Compound	Symmetry	System	Theory	Remark	Electron band mass [m₀]
BN	P6_3/mmc	+3.6% (0001) biaxial strain, out-of-plane dimension fixed	DFT (PBEsol)	-	0.54
HfTi3O8	Cmmm	uniaxial strain ∥ [100]: +2%	DFT (PBEsol)	doubtful	0.88
Cs2LiBiBr6	Fm-3m	uniaxial strain ∥ [111]: +1%	LDA (VWN)	doubtful	0.47
zinc-blende AlP	F-43m	on the lattice of GaP	DFT (PBEsol)	-	0.31
Cd5HgS6	P3m1	+3.38% shear, axes [0001] and [11-20]	DFT-LDA	-	0.07
K2PtC2	P-3m1	-	DFT (r2SCAN)	-	0.27
GaAl3P3As	Cm	+2% equibiaxial strain in (001)	PBEsol+D3(BJ)	-	0.39
Cu2Se	Pn-3m	pressurized to 4.5 GPa	DFT (PBE)	-	0.28
BiSb3SeTe5	Cm	-	r2SCAN+D3(BJ)-ATM	-	0.15
InScAl2N4	Pm	on the lattice of InGaAl2N4	mBJ	-	0.35
In3GaTeSe3	P3m1	-	PBE+D3(BJ)	-	0.07
Al2PSb	R3m	at 2 GPa	DFT (r2SCAN)	-	0.34
Rh2O3	R-3c	+3% biaxial strain in the (0001) plane	PW91	doubtful: the gap is so narrow that the bands may be inverted	1.95
Ge3Si3N8	C2	-	DFT (PBEsol)	-	0.37
Ga4Se3S	P3m1	+3.6% shear, axes [11-20] and [0001]	r2SCAN+D3(BJ)	doubtful	0.20
Zn5S3SeTe	Imm2	-1% equibiaxial strain in (001)	DFT (r2SCAN)	-	0.16